Computed values

DFT (r2SCAN) gives KLi2CuSe2 in P4/nmm a total magnetic moment per atom of 0.0 Bohr magnetons per atom.
r2SCAN+U predicts that FeV<sub>3</sub>O<sub>6</sub> in R3, no. 146 has a total magnetic moment per atom of 0.1 Bohr magnetons per atom.
DFT (r2SCAN) gives ferroelectric CsH<sub>2</sub>PO<sub>4</sub> a total magnetic moment per atom of 0.0 Bohr magnetons per atom.
DFT (PBE) gives cubic ReO<sub>3</sub> a total magnetic moment per atom of 0.0 Bohr magnetons per atom.
DFT (r2SCAN) gives Nb<sub>2</sub>MoBe<sub>2</sub> in P4/mbm, no. 127 a total magnetic moment per atom of 0.0 Bohr magnetons per atom.
r2SCAN+D4 gives BiCdO2I in Amm2 a total magnetic moment per atom of 0.0 Bohr magnetons per atom.
DFT (r2SCAN) predicts that UPtAs in P6<sub>3</sub>/mmc, no. 194 (remark: the magnetic order is undecided) has a total magnetic moment per atom of 1.0 Bohr magnetons per atom.
r2SCAN0 gives Cs<sub>2</sub>KYF<sub>6</sub> in Fm-3m, no. 225 a total magnetic moment per atom of 0.0 Bohr magnetons per atom.